With SCAN0, we obtain for In4PAsBiSb (Pm) (remark: doubtful: it includes the strain energy of another functional's geometry) a mixing enthalpy with respect to Amm2 In4PAsSb2 and Amm2 In4PAsBi2 of 4.900 meV per atom.